First-principles data

We ran r²SCAN on Al4SiO8(20-1) [C2/m] and found that its ionization potential is 8.50 eV.

When Ag2SeO4 [Fddd] is calculated with r²SCAN+rVV10, the net magnetic moment is 0.00 μB per atom.

When Ba3Lu4O9 [R3] is calculated with an optimally tuned hybrid (PBE-based, with a spin-orbit correction), the calculated excess of the least direct gap over the band gap, by the optimally tuned hybrid is 0.00 eV.

We ran r²SCAN on NaLuTi2O6(010) [Pmc2_1] and found that its ionization potential is 6.51 eV.

We ran r²SCAN+rVV10 on VIn7Ga8Sb16 [I-42m] and found that its formation energy is -0.15 eV per atom.

When YHf3N4(310) [Pm-3m] is calculated with r²SCAN+rVV10, the surface energy is 2.20 J/m².

We ran HSE06 on Na2Sn(C2O4)2 [C2/c] and found that its calculated band gap is 4.10 eV.

When the (211) surface of Ru [Fm-3m] is calculated with r²SCAN, the surface energy is 3.05 J/m².

We ran r²SCAN on InSn2Br5 [I4/mcm] and found that its bulk modulus is 14 GPa.

When Ta4W2Mo3(11-20) [P-3m1] is calculated with r²SCAN (remark: on (11−20), O next to Ta, H to Mo and Ta), the barrier to splitting adsorbed H2O in r2SCAN is 0.27 eV and the transition-state energy for splitting H2O in r2SCAN is -0.442 eV.

When tetragonal BaO2 [I4/mmm] is calculated with HSE06, the calculated least direct gap is 3.72 eV, the density is 5.66 g/cm³ and the energy above competing phases is -205 meV/atom. When it is measured, the density is 5.43 g/cm³ (tetragonal).

We ran r²SCAN on interstitial H in Co9Ge4B2 [I-42m] and found that its binding energy of one added H atom is -0.10 eV, its volume that one added H atom takes up is 2.8 Å³, its change of the cell's net moment with one H atom added is 0.20 μB and its net moment lost on adding one H atom is -0.20 μB.

When CdHf(BO3)2 [R-3] is calculated with r²SCAN, the bulk modulus is 148 GPa.

When an interstitial H atom (H_i) in Ti4C3N [Pm-3m] is calculated with r²SCAN, the binding energy of one added H atom is -1.35 eV, the volume that one added H atom takes up is 2.7 Å³ and the change of the cell's net moment with one H atom added is 0.00 μB.

We ran r²SCAN+U on CaPbTi2O6 [Amm2] and found that its calculated band gap is 2.94 eV.

When Cd2Si2As3P [C2] is calculated with HSE06, the volume is 23.2 Å³ per atom.